Simulation summary

crystal  case  theory  min. Y-N distance (centre to ligand) [angstrom]  max. central atom-ligand distance d(Y-N) [angstrom]  minimum bond angle θ(N–Y–N) [°]  largest ∠N–Y–N [°]
gaseous Y(NMe2)3⁺  doublet, cation of: tris(dimethylamido)yttrium  ωB97X-D3(BJ)  2.080  2.400  99  116